{"compound": "PbAgNi2", "space_group": "Fm-3m", "method": "MACE-MPA-0 (machine-learned potential)", "bulk modulus B [GPa]": 105}
{"compound": "SnTa3", "space_group": "Pm-3n", "method": "PET-OMat-S (machine-learned potential)", "bulk modulus B [GPa]": 177}
{"compound": "WCo3Si5", "space_group": "I-4m2", "method": "GFN1-xTB (tight binding)", "bulk modulus B [GPa]": 171}
{"compound": "CaGdSeS", "space_group": "P4mm", "method": "r2SCAN meta-GGA", "remark": "not the ground state", "bulk modulus B [GPa]": 71}
{"compound": "Fe5CoPt4", "space_group": "Cmmm", "method": "EAM (force field)", "bulk modulus B [GPa]": 193}
{"compound": "Tl2O6BrCl", "space_group": "R3m", "method": "DFT (PBEsol)", "bulk modulus B [GPa]": 19}
{"compound": "Pt9Nb2Mg", "space_group": "P4/mmm", "method": "SevenNet-l3i5 (machine-learned potential)", "bulk modulus B [GPa]": 208}
{"compound": "PbCo5", "space_group": "Cmmm", "method": "MACE-MPA-0 (machine-learned potential)", "bulk modulus B [GPa]": 157}
{"compound": "Li6H2ClF3", "space_group": "Cm", "method": "DFT (PBEsol)", "bulk modulus B [GPa]": 42}
{"compound": "Ni3Mo", "space_group": "R-3m", "system": "on the lattice of MoPd3", "method": "MACE-MPA-0 (machine-learned potential)", "bulk modulus B [GPa]": 26}
{"compound": "Hg8S3Se4Te", "space_group": "P4/mmm", "method": "PET-MAD-S 1.6 (machine-learned potential)", "bulk modulus B [GPa]": 57}
{"compound": "Mo2CrMn", "space_group": "Fm-3m", "method": "SevenNet-l3i5 (machine-learned potential)", "bulk modulus B [GPa]": 201}
{"compound": "CrTlCs2F6", "space_group": "Fm-3m", "method": "MACE-MPA-0 (machine-learned potential)", "bulk modulus B [GPa]": 28}
{"compound": "AlBaSiF", "space_group": "P4/nmm", "method": "PET-MAD-S 1.6 (machine-learned potential)", "bulk modulus B [GPa]": 52}
{"compound": "Zr5Se3S", "space_group": "Cm", "method": "MACE-MPA-0 (machine-learned potential)", "bulk modulus B [GPa]": 82}
{"compound": "Al2Ag5Ca2", "space_group": "P4/mmm", "method": "PET-OMAD-S (machine-learned potential)", "bulk modulus B [GPa]": 65}